First-principles data

gaseous CH2FCl (name: chlorofluoromethane) was studied in binary-encounter-Bethe (BEB) theory on G0W0 levels//ωB97X-D3(BJ) (remark: not checked against measurements), where its total ionization cross section at an incident electron energy of 100 eV equals 6.84 Å², its total ionization cross section at an incident electron energy of 200 eV equals 5.66 Å², its total ionization cross section at an incident electron energy of 500 eV equals 3.44 Å² and its total ionization cross section at an incident electron energy of 1000 eV equals 2.11 Å².
The band of the C-C stretch of CH bonded to two C and Mo (mixed with the bend of CH bonded to two C and two Mo; C-C stretch of CH bonded to two C and two Mo; the 2nd highest in wavenumber of 3 such; one mode per cell) at the reacting site after the step C5H5* → C5H4* + H* (earlier: Cp is adsorbed alone) on clean Mo(110) surface (1.1 nm² cell) was studied in r2SCAN+rVV10 (remark: not checked against measurements; the product may have lower forms), where its per-cell infrared absorption intensity for light polarized normal to the surface equals 0.0 km/mol.
the reaction CCHCHCC* → CHCHC* + C2* on Al-terminated D023-ZrAl3(110) was studied in rev-vdW-DF2 (remark: this method missed its lab check), where its Ea from the adsorbed reactant equals 1.45 eV.
Diffusion of interstitial Co in HfB2 (space group P6/mmm) was studied in optB86b-vdW on r2SCAN geometries (remark: not checked against measurements; may not be converged with the cell's size), where its dissolution energy of Co at the rate-limiting saddle point (reference: bulk cobalt) equals 8.10 eV.
gaseous VEt4 (name: tetraethylvanadium) was studied in G0W0@ωB97X-D3(BJ)//ωB97X-D3(BJ) (remark: not checked against measurements), where its binding energy of occupied level 1 counted down from the HOMO, degenerate levels counted once equals 7.4 eV, its binding energy of occupied level 2 counted down from the HOMO, degenerate levels counted once equals 8.8 eV, its binding energy of occupied level 3 counted down from the HOMO, degenerate levels counted once equals 9.0 eV, its binding energy of occupied level 4 counted down from the HOMO, degenerate levels counted once equals 9.2 eV, its binding energy of occupied level 5 counted down from the HOMO, degenerate levels counted once equals 9.5 eV and its binding energy of occupied level 6 counted down from the HOMO, degenerate levels counted once equals 12.4 eV.
the gas-phase silylation reaction ZnCl2 + Si2Cl6 → Zn(SiCl3)Cl + SiCl4 was studied in r2SCAN-D4//ωB97X-D3(BJ) (remark: not checked against measurements), where its enthalpy change from reactants to products at 298 K equals -2.1 kJ/mol.
Within HISS, the Sn_La defect in hexagonal La2O3 (net spin 1 μB at charge -2 and 0 μB at charge -3) (remark: one charge is never the lowest (negative U); the same atoms are lower as another defect; such values missed their lab check) is found to have a vertical photoionisation energy for electron release from charge state -3 of 2.03 eV.
The B_O defect in zircon-type ZrSiO4 was studied in DD-RSH-CAM, where its shortest B–O separation, defect charge +5 equals 1.46 Å, its B dopant offset from the lattice site at q = +5 equals 1.86 Å, its shortest B–O separation, defect charge +3 equals 1.46 Å, its B dopant offset from the lattice site at q = +3 equals 1.85 Å, its shortest B–O separation, defect charge +2 equals 1.48 Å and its B dopant offset from the lattice site at q = +2 equals 1.49 Å.
A Ga atom (bonded to 4 O; 3.98 Å from the defect) at an O vacancy (charge +2; the missing O was bonded to 3 Ga; nearest metals Ga at 1.9 Å, Ga at 2.1 Å, Ga at 2.4 Å, Ga at 3.5 Å and Ga at 3.5 Å) in amorphous Ga2O3 was studied in DFT-r2SCAN (remark: such values missed their lab check; a learned potential made the glass), where its ⁷¹Ga C_Q equals 13.3 MHz and its quadrupolar asymmetry equals 0.60.
the reaction TaFCl4(g) + e⁻ → TaCl4⁺(g) + F(g) + 2e⁻ was studied in CCSD(T)//ωB97X-D3(BJ) (remark: not checked against measurements), where its thermochemical threshold Eth(0 K) equals 12.49 eV.
an extra Ir atom in amorphous Si2N2O (mean over cells' lowest sites) was studied in PBEsol on r2SCAN geometries (remark: not checked against measurements; a learned potential made the glass; the guest binds to a flaw of the glass in some cells; this method may prefer other sites), where its E(0/+) - E_VBM equals 0.28 eV.
Within PBE0-D3(BJ)//ωB97X-D3(BJ), the reactant-side complex along the gas-phase abstraction path from TaF5 + GeH3 to TaF4 + GeH3F (doublet) (remark: not checked against measurements; strong spin-orbit coupling is left out) is found to have a relative enthalpy ΔH at 298 K (isolated reactants taken as zero) of -20.6 kJ/mol.
Within DFT-HSE06, Ho-doped polar orthorhombic HfO2 (Pca2₁) with Ho on 6.25% of cation sites and charge-compensating vacancies on 1.56% of O sites (stress-free, one quasi-random Hf30Ho2O63 cell, single domain, axis 1 the long one and 3 along the polarization as counted from fluorite) (remark: not checked against measurements) is found to have a stress-form piezoelectric constant (e33) of -1.21 C m⁻², a stress-form piezoelectric constant (e31) of -1.63 C m⁻², a stress-form piezoelectric constant (e32) of -1.34 C m⁻², a stress-form piezoelectric constant (e15) of -0.27 C m⁻² and a stress-form piezoelectric constant (e24) of 0.51 C m⁻².
The (Mg_Al + Si_Al) complex in theta-Al2O3 (space group C2/m) (in its lowest form at each charge) was studied in DFT-HSE06 (remark: the supercell may bias an open shell's anisotropy; not checked against measurements), where its ΔEf (q = +1, EF = E_VBM) at a hydrostatic volume change ΔV/V0 = -1.5% equals 78 meV, its ΔEf (q = +1, EF = E_VBM) at a hydrostatic volume change ΔV/V0 = +1.5% equals -82 meV, its ΔE_form (-2% biaxial strain, (001) plane, q = +1, EF at VBM) equals 198 meV, its ΔE_form (+2% biaxial strain, (001) plane, q = +1, EF at VBM) equals -215 meV, its ΔEf (q = +1, EF = E_VBM) at -1% strain under uniaxial stress along [100] equals 33 meV and its ΔEf (q = +1, EF = E_VBM) at +1% strain under uniaxial stress along [100] equals -34 meV.
Within DD-PBE0 on HSE06 geometries, the (B_C + Ga_Si) complex in 4H-SiC (4H polytype, charge -1, spin 1/2, on the hexagonal site of Si and the quasi-cubic site of C, about Cs symmetry, nucleus: Si with 3 C at 1.89 to 1.90 Å and 1 B at 1.91 Å, 1.91 Å from the atom with the most spin) (remark: the isotropic part lacks core polarization) is found to have a ²⁹Si a_iso of 19.3 MHz and an axial component b of the ²⁹Si hyperfine tensor (A∥ = a + 2b) of 0.72 MHz.
Within r2SCAN+rVV10, an isolated Pd adatom at the A-type step (square microfacet) of Hf(0001) (remark: this method missed its lab check on barriers; the slab's magnetism may be an artefact) is found to have a diffusion barrier for hops on the terrace above the step of 0.309 eV, an Ed for hopping along the lower side of the step edge of 0.548 eV, an energy barrier for an adatom at the upper step edge to hop down to the lower terrace of 1.244 eV, a step-edge (Ehrlich–Schwoebel) barrier for interlayer hopping, descent saddle minus terrace saddle of 0.929 eV, a downhill exchange barrier at the step, from the upper edge of 1.043 eV and an EES (exchange), descent saddle relative to terrace saddle of 0.727 eV.
The band of the antisymmetric Sn-C stretch of CH3 bonded to Sn (one mode per cell) at the reacting site after the step O-SnMe3* + H2O → O-SnMe2(OH)* + CH4 (earlier: SnMe4 binds at O-H and loses Me as CH4) on amorphous InGaZnO4 with 6.9 OH per nm² (1.2 nm² cell) was studied in DFT-PBEsol (remark: such values missed their lab check in r2SCAN+rVV10; one small patch, and a learned potential made the glass; another conformer than in r2SCAN+rVV10; the product may have lower forms), where its wave number (harmonic) equals 545 cm-1.
Within PBEsol ΔSCF on HSE06 geometries, a Hf atom (bonded to 6 O at 1.98 to 2.28 Å; 3.0 Å from the defect's centre; 1.7 Å into the amorphous HfO2 from the interface) at N on O's site with added H (charge +6; 1.2 Å into the amorphous In3GaZn2O8 from the interface) in a stack of amorphous HfO2/amorphous In3GaZn2O8 heterostructure (remark: atoms' shifts narrowly missed their lab check; one small model of the interface; includes a wider rearrangement of the stack; atoms move off their sites; the frozen core made Hf's shifts 21% too large in test molecules) is found to have a Hf 4f XPS peak shift toward higher binding energy from the average position inside the amorphous HfO2 before the defect is introduced of 1.03 eV, an initial-state contribution to the Hf 4f core-level shift relative to the mean line position inside defect-free amorphous HfO2 of 0.97 eV and a screening contribution to the Hf 4f binding-energy shift with respect to the average inside the a-HfO2 without the defect of 0.06 eV.
Within r2SCAN+rVV10, the reaction Si-O + NH3 → Si-NH2 + H-O of one molecule with one Si-O bond in a-Y2Si2O7 (at one 1.64 Å bond picked as typical, with the attacked Si bonded to 4 O, and the leaving O to 1 Si and 2 Y at angles of 121° and 128° to the bond) (remark: this method missed its lab check on reaction energies; a learned potential made the glass; other bonds change too; the search is unsure in glasses with a metal) is found to have a change in Gibbs free energy on reaction at 1 bar per gaseous species and 25 °C of 1.79 eV, a change in Gibbs free energy on reaction at 1 bar per gaseous species and 400 °C of 2.45 eV and a change in Gibbs free energy on reaction at 1 bar per gaseous species and 900 °C of 3.28 eV.
Within RPBE ΔSCF on r2SCAN+rVV10 geometries, an O atom (in C5H7CuO2; bonded to C, and to Al of the surface) of the adsorbed product of the step Cu(acac)2 → Cu(acac)* + acac* on clean Al(111) surface (coverage 0.91 per nm²) (remark: its lab check passed, but had no case like this; the product may have lower forms) is found to have an EB(O 1s) (EF = 0, calibrated to one experimental line) of 531.89 eV.
Within DFT-r2SCAN, boundary diffusion of Co in hcp Ru along the (11-21)[1-100] symmetric tilt boundary (remark: this method missed its lab check) is found to have a diffusion activation energy along [1-100], including any defect formation of 3.20 eV, a diffusion activation energy along [11-2-6], including any defect formation of 3.20 eV, a minimum activation energy over directions, referenced to bulk diffusion of -1.60 eV and an activation enthalpy of s·δ·Dgb relative to volume diffusion, lowest-energy direction of -1.99 eV.
a bilayer of GaSe-type Ga2SSe (S-Ga-Ga-Se from the bottom) on ZrS2 in AbC BccB stacking (sites lettered from the bottom, anions in capitals, strained to a common lattice) was studied in HSE06-D3(BJ) on r2SCAN+rVV10 geometries (remark: not checked against measurements), where its potential step (top vacuum minus bottom vacuum) equals 211.3 mV.
Within PBEsol ΔSCF on r2SCAN geometries, the (Hf_Si + V_N) complex in β-Si3N4 (charge +3, on the N site with 3 Si at 1.73 Å, atom: Si with 3 N at 1.67 to 1.70 Å, 2.7 Å from the defect) (remark: such values missed their lab check; the frozen core may make Si's shifts 10 to 20% too large; less sure, as charge may have moved towards the hole) is found to have a Si 2p core-level shift relative to the perfect crystal of 2.09 eV.
a (0001)-cut slab of B4 (wurtzite, P63mc) ZnO with 7 cationic layers and vacuum on both sides (2×2 cell, with 2 × (OH⁻ added on the positive face and H⁺ added on the negative face), doped with 1 Ga for Zn and 1 N for O per 36 Å² cell, dopants in the middle layers) was studied in one-shot HSE06 on r2SCAN+rVV10 orbitals and geometries (remark: not checked against measurements), where its solution energy (taking up β-Ga2O3 and NH3 and giving off wurtzite ZnO and H2O) equals 1.295 eV per Ga.